Calculated properties

According to r²SCAN, Pd8AlSe2 (space group C2/m) has a reflectivity at 450 nm of 48 %, a reflectivity at 550 nm of 55 %, a reflectivity at 633 nm of 59 % and a reflectivity at 650 nm of 59 %.
At the r²SCAN level, CaPd5Au7 (space group Imm2) shows a reflectivity at 450 nm of 50 %, a reflectivity at 550 nm of 52 %, a reflectivity at 633 nm of 56 % and a reflectivity at 650 nm of 57 %.
According to r²SCAN, TiIrZn3 (space group P21/m) has a reflectivity at 450 nm of 54 %, a reflectivity at 550 nm of 56 %, a reflectivity at 633 nm of 58 % and a reflectivity at 650 nm of 58 %.
According to r²SCAN, Ca2MgAg3Al4 (space group P-4m2) has a reflectivity at 450 nm of 51 %, a reflectivity at 550 nm of 59 %, a reflectivity at 633 nm of 71 % and a reflectivity at 650 nm of 72 %.
At the r²SCAN level, RhAuZn (space group P63/mmc) shows a reflectivity at 450 nm of 54 %, a reflectivity at 550 nm of 59 %, a reflectivity at 633 nm of 63 % and a reflectivity at 650 nm of 65 %.
At the r²SCAN level, Sc2Ni3Zn2 (space group R-3m) shows a reflectivity at 450 nm of 44 %, a reflectivity at 550 nm of 51 %, a reflectivity at 633 nm of 51 % and a reflectivity at 650 nm of 49 %.
At the r²SCAN level, Ba2PtIrN2 (space group Pmmm) shows a reflectivity at 450 nm of 32 %, a reflectivity at 550 nm of 37 %, a reflectivity at 633 nm of 46 % and a reflectivity at 650 nm of 47 %.
According to r²SCAN, YRh2Pt (space group R-3m) has a reflectivity at 450 nm of 60 %, a reflectivity at 550 nm of 62 %, a reflectivity at 633 nm of 65 % and a reflectivity at 650 nm of 64 %.
According to r2SCAN+rVV10, RbPaPo3 (space group P63/mmc) has a reflectivity at 450 nm of 28 %, a reflectivity at 550 nm of 28 %, a reflectivity at 633 nm of 33 % and a reflectivity at 650 nm of 35 %.
At the r²SCAN level, Ba2Ag5Ga3 (space group P-4m2) shows a reflectivity at 450 nm of 62 %, a reflectivity at 550 nm of 66 %, a reflectivity at 633 nm of 71 % and a reflectivity at 650 nm of 71 %.
According to r²SCAN, TiIr2Al8 (space group Immm) has a reflectivity at 450 nm of 49 %, a reflectivity at 550 nm of 45 %, a reflectivity at 633 nm of 51 % and a reflectivity at 650 nm of 52 %.
According to r²SCAN, MnFeSi (space group P-62m) has a reflectivity at 450 nm of 55 %, a reflectivity at 550 nm of 56 %, a reflectivity at 633 nm of 57 % and a reflectivity at 650 nm of 57 %.
According to r²SCAN, Hf3Zr3ZnSb2 (space group P-62m) has a reflectivity at 450 nm of 46 %, a reflectivity at 550 nm of 50 %, a reflectivity at 633 nm of 50 % and a reflectivity at 650 nm of 51 %.
At the r²SCAN level, Ca6Cu2Si7 (space group C2/m) shows a reflectivity at 450 nm of 48 %, a reflectivity at 550 nm of 44 %, a reflectivity at 633 nm of 42 % and a reflectivity at 650 nm of 42 %.
At the r²SCAN level, Ag2ScSn3Se6 (space group C2/m) shows a reflectivity at 450 nm of 46 %, a reflectivity at 550 nm of 43 %, a reflectivity at 633 nm of 41 % and a reflectivity at 650 nm of 40 %.
According to r²SCAN, Ca2Au2Sn (space group Immm) has a reflectivity at 450 nm of 58 %, a reflectivity at 550 nm of 63 %, a reflectivity at 633 nm of 68 % and a reflectivity at 650 nm of 69 %.
According to r²SCAN, MnCoSi (space group P-62m) has a reflectivity at 450 nm of 59 %, a reflectivity at 550 nm of 57 %, a reflectivity at 633 nm of 52 % and a reflectivity at 650 nm of 52 %.
According to r²SCAN, Ni2ZrIn (space group Pmma) has a reflectivity at 450 nm of 52 %, a reflectivity at 550 nm of 55 %, a reflectivity at 633 nm of 59 % and a reflectivity at 650 nm of 60 %.
According to r²SCAN, Sr2Pt4Zn3Ga (space group P-4m2) has a reflectivity at 450 nm of 52 %, a reflectivity at 550 nm of 64 %, a reflectivity at 633 nm of 64 % and a reflectivity at 650 nm of 64 %.
According to r²SCAN, Y2Pd4InSn (space group P-3m1) has a reflectivity at 450 nm of 34 %, a reflectivity at 550 nm of 33 %, a reflectivity at 633 nm of 61 % and a reflectivity at 650 nm of 64 %.
At the r²SCAN level, Au6Zn2Al (space group C2/m) shows a reflectivity at 450 nm of 62 %, a reflectivity at 550 nm of 69 %, a reflectivity at 633 nm of 72 % and a reflectivity at 650 nm of 72 %.
At the r²SCAN level, Nd3Cu4Sn4 (space group Immm) shows a reflectivity at 450 nm of 49 %, a reflectivity at 550 nm of 48 %, a reflectivity at 633 nm of 47 % and a reflectivity at 650 nm of 47 %.
According to r²SCAN, TiRhGa (space group P63/mmc) has a reflectivity at 450 nm of 54 %, a reflectivity at 550 nm of 57 %, a reflectivity at 633 nm of 57 % and a reflectivity at 650 nm of 57 %.
According to r²SCAN, MgPd2Pt4 (space group C2/m) has a reflectivity at 450 nm of 66 %, a reflectivity at 550 nm of 69 %, a reflectivity at 633 nm of 72 % and a reflectivity at 650 nm of 72 %.
At the r²SCAN level, Ca2Ni3 (space group Immm) shows a reflectivity at 450 nm of 52 %, a reflectivity at 550 nm of 53 %, a reflectivity at 633 nm of 55 % and a reflectivity at 650 nm of 55 %.
At the r2SCAN+rVV10 level, CaIn2Bi (space group I-4m2) shows a reflectivity at 450 nm of 68 %, a reflectivity at 550 nm of 72 %, a reflectivity at 633 nm of 76 % and a reflectivity at 650 nm of 76 %.
At the r²SCAN level, HfZrAs2Te2 (space group Imm2) shows a reflectivity at 450 nm of 40 %, a reflectivity at 550 nm of 38 %, a reflectivity at 633 nm of 41 % and a reflectivity at 650 nm of 41 %.
At the r²SCAN level, Mn3Pt (space group I4/mmm) shows a reflectivity at 450 nm of 48 %, a reflectivity at 550 nm of 48 %, a reflectivity at 633 nm of 48 % and a reflectivity at 650 nm of 48 %.
At the r²SCAN level, V3Sn (space group Cmcm) shows a reflectivity at 450 nm of 51 %, a reflectivity at 550 nm of 53 %, a reflectivity at 633 nm of 53 % and a reflectivity at 650 nm of 53 %.
According to r²SCAN, Y3Ru2Cu (space group P4/mmm) has a reflectivity at 450 nm of 42 %, a reflectivity at 550 nm of 56 %, a reflectivity at 633 nm of 53 % and a reflectivity at 650 nm of 53 %.
At the r²SCAN level, Ag6Au5In (space group Immm) shows a reflectivity at 450 nm of 65 %, a reflectivity at 550 nm of 80 %, a reflectivity at 633 nm of 87 % and a reflectivity at 650 nm of 88 %.
According to r²SCAN, HfVCo (space group Imma) has a reflectivity at 450 nm of 58 %, a reflectivity at 550 nm of 60 %, a reflectivity at 633 nm of 61 % and a reflectivity at 650 nm of 61 %.